According to r2SCAN+rVV10, a short-circuited metal-ferroelectric-metal capacitor with (001)-oriented Pca21 Hf0.5Zr0.5O2 and RuAl(110) electrodes (8 ML (cation planes), ordered, CsCl-type RuAl strained in-plane to the film, sharp interfaces, single domain, cubic-fluorite reference for P, 1/2 extra H per terminal cation at the top interface, P away from the top interface) (remark: not checked against measurements) has a zero-field surface-normal polarization of the local structure at mid-thickness (cubic fluorite taken as P = 0) of 56.4 μC cm⁻², an electric flux density at the center of the film of 57.0 μC cm⁻², a mid-film strain along the film normal, referenced to bulk with identical in-plane lattice constants of -0.1 % and a mean out-of-plane polar shift between the cation and anion sublattices in the bulk of 0.29 angstrom.

According to r2SCAN+rVV10, a shorted capacitor of tetragonal (P4mm) KNbO3 (001) between TiN(001) electrodes (17 cation planes thick, ending in KO, rock-salt TiN strained to fit the film, started as one domain, polarity named as it started) (remark: not checked against measurements; the electrode is strained by up to 6.0%; the film split into two opposed domains, so its polarization and field are only means; carriers spilled into the film in r2SCAN+rVV10, so barriers and fields reflect a pinned band edge, not the interface) has a zero-field polarization along the film normal for the mid-film geometry of 8.6 μC cm⁻².

At the r2SCAN+rVV10 level, a zero-bias (short-circuit) capacitor with Ir(110) contacts on both faces of a P42/nmc ZrO2(100) layer (8 cation planes, clamped to the polar-phase lattice, pseudocubic indexing, fourfold axis in-plane along the polar phase's long axis, fcc iridium electrodes lattice-matched to the film, ideally abrupt, monodomain) (remark: not checked against measurements) shows a zero-field surface-normal polarization of the local structure at mid-thickness (cubic fluorite taken as P = 0) of 3.2 μC cm⁻², an electric flux density at the center of the film of 3.4 μC cm⁻² and a mid-film strain along the film normal, referenced to bulk with identical in-plane lattice constants of 0.2 %.

According to r2SCAN+rVV10, the TiN/Al0.67Sc0.33N/TiN stack in short circuit ((0001)-oriented wurtzite film, Ti-terminated (111) electrodes) (8 cation planes thick, ordered alloy with zigzag chains of the rarer cation, rock-salt TiN strained to fit the film, single domain, with In in place of all the outermost cations at its top interface, polarized away from the top interface) (remark: not checked against measurements; the electrode is strained by up to 5.6%; an interface reacted) has an out-of-plane zero-field polarization of the structure at the film center, relative to the layered hexagonal phase of 104.2 μC cm⁻², an electric flux density at the center of the film of 103.4 μC cm⁻² and a mid-film strain along the film normal, referenced to bulk with identical in-plane lattice constants of -0.1 %.

At the r2SCAN+rVV10 level, ferroelectric orthorhombic (Pca2_1) Hf0.5Zr0.5O2(111) sandwiched between short-circuited Rh(111) electrodes (6 cation planes thick, ordered alloy, fcc Rh strained to fit the film, abrupt single-domain model, polarization counted from cubic fluorite, with 1/2 O added for each outermost cation at its top interface, polarized away from the top interface) (remark: not checked against measurements) shows a zero-field surface-normal polarization of the local structure at mid-thickness (cubic fluorite taken as P = 0) of 26.3 μC cm⁻², an electric flux density at the center of the film of 25.0 μC cm⁻², a mid-film strain along the film normal, referenced to bulk with identical in-plane lattice constants of 0.1 % and a mean out-of-plane polar shift between the cation and anion sublattices in the bulk of 0.17 angstrom.

According to r2SCAN+rVV10, the short-circuited Pt/BaTiO3/Pt heterostructure (tetragonal P4mm film, all layers (001)-oriented) (17 cation planes thick, ending in TiO2, fcc Pt strained to fit the film, abrupt single-domain model, with Nb in place of all the outermost cations at its top interface, polarized toward the top interface, reached by spontaneous reversal from the opposite polarity) (remark: not checked against measurements) has a zero-field polarization along the film normal for the mid-film geometry of 36.3 μC cm⁻², an electric flux density at the center of the film of 36.8 μC cm⁻², a mid-film strain along the film normal, referenced to bulk with identical in-plane lattice constants of 0.2 % and a mean out-of-plane polar shift between the cation and anion sublattices in the bulk of 0.14 angstrom.

According to r2SCAN+rVV10, the short-circuited V/KNbO3/V heterostructure (tetragonal P4mm film, all layers (001)-oriented) (16 cation planes thick, ending in NbO2 below and KO above, bcc V strained to fit the film, abrupt single-domain model, polarized away from the top interface, reached by spontaneous reversal from the opposite polarity) (remark: not checked against measurements; the electrode is strained by up to 5.8%; carriers spilled into the film in r2SCAN+rVV10, so barriers and fields reflect a pinned band edge, not the interface) has a zero-field polarization along the film normal for the mid-film geometry of 38.7 μC cm⁻².

According to r2SCAN+rVV10, the short-circuited Ir/PbZr0.5Ti0.5O3/Ir heterostructure (tetragonal P4mm film, all layers (001)-oriented) (16 cation planes thick, ending in (Zr,Ti)O2 below and PbO above, ordered alloy, fcc Ir strained to fit the film, abrupt single-domain model, polarized away from the top interface) (remark: not checked against measurements; a band edge is near the Fermi level in r2SCAN+rVV10, so carriers may spill into the film) has a zero-field polarization along the film normal for the mid-film geometry of 74.8 μC cm⁻² and an electric flux density at the center of the film of 72.6 μC cm⁻².

According to r2SCAN+rVV10, a shorted capacitor of tetragonal (P4mm) PbZr0.5Ti0.5O3 (001) between V(001) electrodes (16 cation planes thick, ending in (Zr,Ti)O2 below and PbO above, ordered alloy, bcc V strained to fit the film, single domain, polarized toward the top interface) (remark: not checked against measurements; the electrode is strained by up to 5.3%; a band edge is near the Fermi level in r2SCAN+rVV10, so carriers may spill into the film) has a zero-field polarization along the film normal for the mid-film geometry of 88.4 μC cm⁻² and an electric flux density at the center of the film of 89.2 μC cm⁻².